non-crystalline InGaZnO₄, O atom (neighbours Zn at 1.89 Å (which has 4 O), Zn at 1.91 Å (3 O), In at 2.07 Å (5 O); 2.46 Å from the defect) at an O vacancy (charge 0; the missing O was bonded to 1 In, 1 Ga and 1 Zn; nearest metals In at 1.4 Å, Ga at 1.6 Å, Zn at 2.3 Å, Zn at 2.8 Å and Zn at 3.0 Å) by LAK on r²SCAN geometries (remark: such values missed their lab check; a learned potential made the glass) -> ¹⁷O C_Q 3.51 MHz, EFG asymmetry parameter η 0.35
α-cristobalite SiO2(101) with 4.9 single silanols per nm², band of the skeletal bend at C bonded to Mo and O (mixed with the skeletal bend at Mo bonded to five C and O; the highest in wavenumber of 4 such; 2 modes per cell) at the reacting site after the step Mo(CO)6 → Mo(CO)5* + CO, 1.6 nm² cell by DFT (PBEsol) (remark: not checked against measurements; the product may have lower forms; rough, from few k-points) -> IR intensity per cell summed over both in-plane directions 110 km/mol